DFT results

BaSr₂FeSn₂O₉ (P-3m1) by MS-PBEl -> net magnetization 0.19 μ_B/atom
RhNi3 (I4/mmm), (100) surface, 7.1 Å film by r²SCAN -> net magnetization 0.86 μ_B/atom
Fe5Sn (P-3m1) by SOGGA -> net magnetization 1.97 μ_B/atom
HoAuPb (F-43m) by GGA-PBEsol -> net magnetization 1.22 μ_B/atom
Mn₂Co₄ZnIn (P4/mmm) by HSE03 -> net magnetization 1.74 μ_B/atom
Rb₂VF₂Br₄ (I4/mmm) by TASK -> net magnetization 0.11 μ_B/atom
NaCuF₃ (sodium copper trifluoride) (Pnma) by TASK -> net magnetization 0.20 μ_B/atom
AgAuCu2F12 (C2) by HSE -> net magnetization 0.00 μ_B/atom
MnNiS₄ (C2/m), 2D sheet, 1 layer by MS-PBEl -> net magnetization 0.50 μ_B/atom
Nb4Mn5Al (P4/mmm), (110) surface, 6.4 Å film by HSE -> net magnetization 0.98 μ_B/atom
NbIr, film, in (101) orientation,, about 9 Å thick, with Mn for the outermost Nb by MGGAC -> net magnetization 0.88 μ_B/atom
Ti5CrN6 (C2/m) by GGA-PBEsol (remark: not the ground state) -> net magnetization 0.17 μ_B/atom
Mg₂Ga₂AlVS₆Se₂ (Cm) by WC -> net magnetization 0.14 μ_B/atom
B1 chromium nitride(001) surface, 18.2 Å film by GGA-PBEsol (remark: not the ground state; doubtful: the cell isn't fully relaxed) -> net magnetization 0.79 μ_B/atom
CaCo₂P₂(100) surface (P4/nmm), 3.8 Å film by LDA -> net magnetization 0.16 μ_B/atom
Mn₂FeGa, film, in (110) orientation,, about 8 Å thick, with Al for the outermost Ga by HSE -> net magnetization 2.50 μ_B/atom